DFT results

compound & space group & case & theory & ⁶⁹Ga quadrupole coupling constant [MHz] & integrated spin magnetization in the atom's Voronoi volume [electrons] \\
\hline
wurtzite GaN & P63mc & Fe on Ga's site next to interstitial Be, charge +2, spin 5/2, about Cs symmetry, nucleus: Ga with 4 N at 1.94 to 1.96 Å, 3.22 Å from the atom with the most spin, mean of 2 alike & DD-PBE0 on HSE06 geometries & 5.27 & 0.010 \\